Calculated properties

According to HSE, Sr on the La site (Sr_La) in La₂PdO₂ (I4/mmm, #139) (1/10 substitution) has a calculated gap between filled and empty levels of 0.000 eV. According to DD-r2SCANH, Ta on the Ti site (Ta_Ti) in K2NiF4-type strontium orthotitanate (1/9 substitution) has a calculated gap between filled and empty levels of 0.000 eV. According to HSE06+D3(BJ), Lu on the Zr site (Lu_Zr) (site 3 of 3) in ordered Hf₀.₂₅Zr₀.₇₅S₁.₅Se₀.₅ (P2/m, #10) (1/6 substitution) has a calculated gap between filled and empty levels of 0.000 eV. At the HSE level, Co on the Cr site (Co_Cr) (next to 8 Al and 6 Cr) in CrAl (Pnma, #62) (1/16 substitution) (remark: doubtful: the moment doesn't fit the electron count, so bands are partly filled on this k-mesh) shows a calculated gap between filled and empty levels of 0.000 eV, a net spin moment of the cell of 6.5 μB and a largest spin moment on one atom of 3.251 μB. At the LDA level, Sb on the Te site (Sb_Te) in ordered GaTe₀.₅Se₀.₅ (P6₃mc, #186) (25% Sb-doped, under +0.8% (0001) epitaxial strain) shows a calculated gap between filled and empty levels of 0.000 eV. At the DSH level, Li on the Na site (Li_Na) in NaBiF₆ (sodium hexafluorobismuthate) (R3̄, #148) (1/4 substitution) shows a calculated gap between filled and empty levels of 9.221 eV. According to HSEsol, Fe on the In site (Fe_In) (site 3 of 4) in In₄NP₂As (P1, #1) (1/16 substitution) (remark: doubtful: the moment doesn't fit the electron count, so bands are partly filled on this k-mesh) has a calculated gap between filled and empty levels of 0.000 eV, a net spin moment of the cell of 4.5 μB and a largest spin moment on one atom of 3.835 μB. At the r2SCANh level, SrBi₂O₆ (P3̄1m, #162) shows a calculated gap between filled and empty levels of 2.508 eV. At the DD-RSH-CAM level, Bi on the Ge site (Bi_Ge) in orthorhombic calcium metagermanate perovskite (1/8 substitution) shows a calculated gap between filled and empty levels of 1.701 eV, a net spin moment of the cell of 1 μB and a largest spin moment on one atom of 0.188 μB. According to GGA-PBEsol, Cd2HgSe3 (Cm) (remark: doubtful: it relaxed to a cell whose proportions differ from the given one's by over 8%) has a calculated gap between filled and empty levels of 0.000 eV. According to HSE, In on the Hg site (In_Hg) (next to 1 Se and 3 Te) in ordered Cd₀.₂₅Hg₀.₇₅Se₀.₂₅Te₀.₇₅ (Amm2, #38) (1/12 substitution) has a calculated gap between filled and empty levels of 0.000 eV. At the r2SCAN+rVV10 level, Pd substituting for Zr in ZrTe5 (Cmcm) (1 in 6) shows a calculated gap between filled and empty levels of 0.104 eV.